monoclinic OSb2Se2 in No. 12 by r2SCAN+rVV10 → one-dimensional r.m.s. amplitude of vibration of antimony atoms at 0 K 0.042 Å, one-dimensional r.m.s. amplitude of vibration of oxygen atoms at 0 K 0.062 Å, one-dimensional r.m.s. amplitude of vibration of selenium atoms at 0 K 0.045 Å
NaTi2O4 in Pnma by r2SCAN meta-GGA → spin wave stiffness D 214 meV Å², exchange stiffness 1.2 pJ/m
Li4MnCl6F in I-4m2 by r2SCAN + SOC → Mn orbital moment for magnetization along the c axis -0.008 Bohr magnetons, local orbital moment on Mn for spin quantisation along the a axis 0.004 Bohr magnetons
γ-In2Se3 in No. 169 by HSE06 + SOC → S_undoped(900 K) -947 μV K⁻¹
cubic Ba2BiO6Sc in No. 225, at 300 K by r2SCAN meta-GGA → frequency at 50% cumulative lattice thermal conductivity 92 cm-1, frequency at 90% cumulative lattice thermal conductivity 279 cm-1
tetragonal CeCu2LaO2S2 in No. 99 by r2SCAN meta-GGA → number of electrons in occupied 4f states per Ce atom 1.2, normalized first moment of the occupied Ce 4f projected density of states about the VBM -0.60 eV, number of electrons in occupied 3d states per Cu atom 9.8, normalized first moment of the occupied Cu 3d projected density of states about the VBM -3.34 eV, number of electrons in occupied 2p states per O atom 4.6, normalized first moment of the occupied O 2p projected density of states about the VBM -4.78 eV
monoclinic La8Mg2Y in No. 12 by r2SCAN meta-GGA → EFG tensor eigenvalue V_zz for Y 3.38 ×10²¹ V/m², electric field gradient asymmetry η at the yttrium nucleus 0.19, EFG tensor eigenvalue V_zz for Mg 0.18 ×10²¹ V/m², electric field gradient asymmetry η at the magnesium nucleus 0.04, magnitude of C_Q(Mg) 0.866 MHz, highest NQR transition frequency for Mg 0.260 MHz
cubic F6Hg2Mg2O in No. 227 by r2SCAN meta-GGA → EFG tensor eigenvalue V_zz for Hg -29.1 ×10²¹ V/m², electric field gradient asymmetry η at the mercury nucleus 0.00
rhombohedral ordered Hg0.2Cd0.8Te in No. 160 by r2SCAN+rVV10 → EFG tensor eigenvalue V_zz for Hg -0.37 ×10²¹ V/m², electric field gradient asymmetry η at the mercury nucleus 0.00, magnitude of C_Q(Hg) 3.48 MHz, highest NQR transition frequency for Hg 1.74 MHz
triclinic Bi2NiO8Os in No. 2, 189Os Mössbauer spectrum by r2SCAN meta-GGA → Os quadrupole coupling constant 13.26 mm/s, EFG tensor eigenvalue V_zz for Os 18.6 ×10²¹ V/m², electric field gradient asymmetry η at the osmium nucleus 0.39
tetragonal Ba2FO3Ti in No. 129 by r2SCAN+U shifted to the HSE06 gap → n(E ⊥ c) at 589 nm 2.10, refractive index n in the crystallographic c direction at λ = 589 nm 2.20
ZrTe2(0001)/NbAs(001) by r2SCAN+rVV10 (remark: the work of separation and contact potential missed their lab checks) → work of separation per unit area 0.42 J m-2, shortest interatomic distance across the interface 3.50 Å, ΔΦ (ZrTe2 relative to NbAs) 0.52 eV
Fd-3m YPt2(111) on R3m Sb2TeSe2(0001) by r2SCAN+rVV10 with HSE06 band edges (remark: this method failed a lab check: a barrier's change between two metals on one substrate) → n-SBH 0.00 eV, p-SBH 0.34 eV
rhombohedral F6IrY in No. 148 by r2SCAN meta-GGA → EFG tensor eigenvalue V_zz for Ir 1.42 ×10²¹ V/m², electric field gradient asymmetry η at the iridium nucleus 0.00, magnitude of C_Q(Ir) 28.1 MHz, highest NQR transition frequency for Ir 14.0 MHz
monoclinic AsLi in No. 14, electrons by r2SCAN + SOC (remark: The undoped crystal's own electrons and holes change the coefficient by 10 μV/K or more up to 10¹⁸ per cm³ at 600 K and up to 10¹⁹ at 900 K, and the second set's often at heavier doping and lower temperature too. Those values hang on the gap, and on giving electrons and holes the same relaxation time. r2SCAN usually makes a gap too narrow. HSE06 gives these bands a gap of 0.98 eV) → (S²σ/τ)_max at T = 600 K subject to abs(S) ≥ 100 μV/K 22 ×10¹⁰ W/(m K² s)
orthorhombic Au2Ba3Zn2 in No. 71, 197Au Mössbauer spectrum by r2SCAN meta-GGA → quadrupolar splitting for Au 2.40 mm/s, EFG tensor eigenvalue V_zz for Au 22.4 ×10²¹ V/m², electric field gradient asymmetry η at the gold nucleus 0.22
rhombohedral O4SrU by GW (G0W0@r2SCAN) → computed band gap E_g 3.2 eV
Be(H2PO2)2 in P41212, electrons by HSE06 + SOC → maximum S²σ/τ at 300 K 6.2 ×10¹⁰ W/(m K² s), maximum S²σ/τ at 600 K 10 ×10¹⁰ W/(m K² s), maximum S²σ/τ at 900 K 11 ×10¹⁰ W/(m K² s)
orthorhombic B4ErOs in No. 55 by r2SCAN meta-GGA → EFG tensor eigenvalue V_zz for Os 6.72 ×10²¹ V/m², electric field gradient asymmetry η at the osmium nucleus 0.57, magnitude of C_Q(Os) 140 MHz, highest NQR transition frequency for Os 73.6 MHz
La2Ir in Cmc21 by r2SCAN meta-GGA → total DOS at the Fermi energy 0.63 per eV per atom, γ_bare 4.41 mJ/(mol K²)
orthorhombic AuCdRbSe2 in No. 67 by r2SCAN+rVV10 → EFG tensor eigenvalue V_zz for Au -47.6 ×10²¹ V/m², electric field gradient asymmetry η at the gold nucleus 0.45, magnitude of C_Q(Au) 629 MHz, highest NQR transition frequency for Au 325 MHz
Bi12GeO20(100) on HfO2(001) (Pbca) by r2SCAN+rVV10 with HSE06 band edges (remark: this method missed its lab check) → E_c(Bi12GeO20) - E_c(HfO2) -1.70 eV
CaRhTeO6 in P312 by r2SCAN meta-GGA → one-dimensional r.m.s. amplitude of vibration of calcium atoms at 298 K 0.082 Å, one-dimensional r.m.s. amplitude of vibration of rhodium atoms at 298 K 0.061 Å, one-dimensional r.m.s. amplitude of vibration of tellurium atoms at 298 K 0.061 Å, one-dimensional r.m.s. amplitude of vibration of oxygen atoms at 298 K 0.083 Å
orthorhombic C6H8BKN4 in No. 36, holes by r2SCAN + SOC (remark: The holes are so heavy that they may hop rather than move in bands, which the calculation assumes) → maximum S²σ/τ at 300 K 6.2 ×10¹⁰ W/(m K² s), maximum S²σ/τ at 600 K 6.9 ×10¹⁰ W/(m K² s), maximum S²σ/τ at 900 K 6.9 ×10¹⁰ W/(m K² s)